DFT results

crystal	space group	system	method	distance between the Si-Si neighbours that the load stretches most (at 12.5% tensile strain) [Å]	distance between the Si-Si neighbours that the load stretches most (at 15% tensile strain) [Å]	distance between the Si-Si neighbours that the load stretches most (at 17.5% tensile strain) [Å]	distance between the Si-Si neighbours that the load stretches most (at 20% tensile strain) [Å]	distance between the Si-Si neighbours that the load stretches most (at 22.5% tensile strain) [Å]	distance between the Si-Si neighbours that the load stretches most (at 25% tensile strain) [Å]
silicon (Si)	Fd3̄m, no. 227	stretched along [110], otherwise unconstrained	DFT-r2SCAN	2.481	2.506	2.532	2.558	2.582	2.604